Task: estimate the HSE06 result for CsVS₂O₈ (P3̄) (remark: doubtful).
Answer: computed max. energy gap near EF 3.200 eV

Q: What does PBEsol give for the (001) surface of KCl3 (P-1) (7.6 Å film)?
A: The CBM depth below vacuum is 4.34 eV.

Q: What does PBEsol give for Cd at the Nb position (CdNb) (8-fold site) in pentaniobium trisilicide (P6₃/mcm) (1 in 20)?
A: The ΔE_sub is 2.62 eV.

Q: What does HSE06 give for a neutral O vacancy (VO) (5-fold site) in LaNiO₃ (Imma) (40-atom cell, from the pure elements) (remark: doubtful: it includes the strain energy of another functional's geometry)?
A: The formation energy is 1.08 eV.

Task: estimate the HSE06 result for the (101̄0) surface plane of AuZn₅ (P6̄2m) (12.4 Å film).
Answer: DOS within ~0.2 eV of EF 0.190 states/eV per atom

Q: What does r²SCAN+rVV10 give for Al substituting for Pb in α-PbO2 (Pbcn) (1 in 8)?
A: The net spin magnetisation per cell is 1.074 μB and the largest local magnetic moment (spin contribution) is 0.474 μB.

Q: What does r2SCAN give for Au₂In (I4/mcm)?
A: The ΔHf is -0.16 eV/atom.

Q: What does rVV10 give for ordered Sn₀.₅Ge₀.₅S₀.₂₅Se₁.₇₅ (P1)?
A: The DOS within ~0.4 eV of EF is 0.379 states/eV per atom.

Q: What does r²SCAN+D3(BJ) give for Pt₅PdTe₁₂ (C2/m)?
A: The DOS within ~0.4 eV of EF is 0.340 states/eV per atom.

Task: estimate the r²SCAN+rVV10 result for the (101) surface of Ta4VMn5 (P4/mmm) (8.8 Å film).
Answer: surface energy 4.09 J/m²

Task: estimate the HSE06 result for Zn at the Cd position (ZnCd) (site 4 of 7) in Cd₇S₆Se (P1) (1 in 14).
Answer: computed max. energy gap near EF 1.979 eV and computed gap between the highest occupied and lowest unoccupied levels 1.979 eV

Task: estimate the r2SCAN result for the (010) surface of Ag2SiTe3 (Cmc21) (11.4 Å film).
Answer: computed band-gap energy 0.97 eV